Calculated properties

According to HSE06, As on O's site in ZrSiO4 (I41/amd) has a nearest-neighbor As-Si distance (charge state 0) of 2.11 angstrom, a distance of the As atom from the lattice site, charge 0 of 0.31 angstrom, a nearest-neighbor As-Si distance (charge state -1) of 2.07 angstrom and a distance of the As atom from the lattice site, charge -1 of 0.64 angstrom.

At the r²SCAN level, N-site As in disilicon dinitride oxide (Cmc21) (remark: this charge state isn't settled) shows a nearest-neighbor As-Si distance (charge state -3) of 2.18 angstrom and a distance of the As atom from the lattice site, charge -3 of 2.26 angstrom.

According to HSE06, an As interstitial in hexagonal moly disilicide has a nearest-neighbor As-Si distance (charge state -1) of 2.11 angstrom.

At the DD-RSH-CAM level, interstitial As in GeSi3 (P-4m2) (an ordered alloy) shows a nearest-neighbor As-Si distance (charge state +1) of 2.32 angstrom, a nearest-neighbor As-Si distance (charge state 0) of 2.27 angstrom and a nearest-neighbor As-Si distance (charge state -1) of 2.26 angstrom.